Simulation summary

Formula, Space group, System, Method, Remark, Site energy E_site in hexagonal (ABA) stacking at a distance of 0.5 Å from the central plane of the fault in the anion-face direction [eV], Site energy at 3.3 Å from the fault center toward the cation face (hexagonal stacking) [eV]
InSb, F-43m, "S on Sb's site at the intrinsic stacking fault on (111), charge +1, relative to its site in the bulk on the polar fault's lower-energy side", HSE06 on r2SCAN geometries (VASP), not checked against measurements; the reference site may not be converged; uncertain by about 0.005 eV from the potential step across the fault, -0.018, -0.008